When an As vacancy with added F near the interface of Al2O3 on cation-terminated In0.5Ga0.5As(001) (4.9 Å into In0.5Ga0.5As from interface 1 (cation-terminated top (001) face of In0.5Ga0.5As, in contact with Al2O3)) is calculated with r2SCAN (remark: one site in one model; one charge is only metastable; includes a wider rearrangement of the stack; the same calculation in HSE06 missed its lab check), the transition level above valence band of In0.5Ga0.5As (+2/+1) is 0.40 eV and the transition level above valence band of In0.5Ga0.5As (+1/0) is -0.08 eV.

We ran HISS on V_In near the In0.5Ga0.5As/InP(001) interface, with the In0.5Ga0.5As pseudomorphic (6.7 Å from the interface 1 plane, in InP, coordinated to 4 P) (remark: one site in one model; a metastable level in HSE06; the defect moves or rebonds away from this site; not converged with the cell's size; the same calculation in HSE06 missed its lab check) and found that its transition level above valence band of In0.5Ga0.5As (-1/-2) is 0.19 eV.